Q: What does r2SCAN ΔSCF on r2SCAN+rVV10 geometries give for a Cl atom (bonded to Ti, and to Ga of the surface) of intact adsorbed TiCl4 on bare, unpassivated amorphous InGaZnO$_{4}$ (adsorbed at a surface density of 0.86 × 10¹⁴ per cm²) (remark: its lab check passed, but had no case like this; one small patch, and a learned potential made the glass)?
A: The core-level Cl 2p3/2 binding energy (from the vacuum level of the adsorbate-free surface, calibrated to one measured line) is 204.73 eV.

Task: estimate the DFT-HSE06 result for the Mg-N pair (Mg$_{Si}$–N$_{O}$) in quartz (silicon dioxide) [P3$_{2}$21] (charge +1, spin 1, about C1 symmetry, nucleus: Mg with 4 O at 1.84 to 2.19 Å, part of the defect, 3.49 Å from the atom with the most spin).
Answer: quadrupole coupling eQVzz/h of ²⁵Mg 22.3 MHz, field-gradient asymmetry η 0.78 and net spin on the atom (in its Voronoi cell) 0.000 electrons